r²SCAN predicts that FeCo4 in I4/m has a width of hyperbolic range of 0.00 eV and a mean interband ε2 from 800 to 2500 nm of 21.
r²SCAN predicts that LaNiN in P4_2/mmc has a resistivity times mean free path along worst axis of 47.9 ×10⁻¹⁶ Ω m².
r²SCAN gives Ra2PdO4 in I4/mmm a permittivity at 633 nm (ε1) of 0.74 and a permittivity at 633 nm (ε2) of 3.3.
r²SCAN gives NaGdHgF6 in P3 a magnetisation of 0.72 T.
r²SCAN predicts that SrAuP in P6_3/mmc has an elastic constant (C11) of 159 GPa, an elastic constant (C12) of 59.3 GPa, an elastic constant (C13) of 33.4 GPa, an elastic constant (C33) of 96.2 GPa and an elastic constant (C44) of 34.1 GPa.
r2SCAN shifted to the HSE06 gap predicts that Ca5Si2N6 in C2/m has a refractive index at long wavelengths of 2.12, an electronic permittivity of 4.49, a refractive index at 589 nm of 2.19, a birefringence at long wavelengths of 0.041, a birefringence at 589 nm of 0.061 and a Abbe number of 22.
r2SCAN+U gives MgMnF6 in R-3 a bulk modulus of 32 GPa.
r²SCAN gives V3PdAu in I4mm a field gradient Vzz (Pd) of -5.40 ×10²¹ V/m², a field gradient's asymmetry (Pd) of 0.04, a quadrupole coupling size (Pd) of 86.2 MHz and a highest NQR line (Pd) of 25.9 MHz.
r²SCAN gives ordered Ba0.1Sr0.6Ca0.3 in P-1 a volume of 53.5 Å³ per atom.
r²SCAN predicts that CaPt2 in P6_3/mmc has a resistivity times mean free path along worst axis of 25.7 ×10⁻¹⁶ Ω m².
r2SCAN+rVV10 predicts that BaAgAuSiTe4 in C2 has a mean Bader charge (Ag) of 0.16 e, a mean Bader charge (Ba) of 1.45 e, a mean Bader charge (Au) of -0.26 e, a mean Bader charge (Si) of 0.88 e and a mean Bader charge (Te) of -0.56 e.
r2SCAN+rVV10 predicts that RbCu2ZrCl8 in P-1 has an electron mass (at 4° from b) of 5.6 m_e and an electron mass (at 14° from [10−1]) of 36 m_e.
r2SCAN+U+rVV10 predicts that VBr2 in R-3m has an electron mass (in the ab plane) of 2.4 m_e and an electron mass (along c) of 2.9 m_e.
r2SCAN+rVV10 predicts that TlAg2RuBr8 in P2/m has a quadrupole coupling size (Ru) of 48.7 MHz and a highest NQR line (Ru) of 14.6 MHz.
r²SCAN predicts that BaNiAs in P2_13 has an electrons per atom (filled shells, As 4p) of 4.4 and a band centre from the Fermi level (filled shells, As 4p) of -3.25 eV.
r²SCAN predicts that La3MgAlS7 in P6_3 has a mean Bader basin volume (La) of 20.9 Å³, a mean Bader basin volume (Mg) of 5.4 Å³, a mean Bader basin volume (Al) of 5.0 Å³ and a mean Bader basin volume (S) of 29.3 Å³.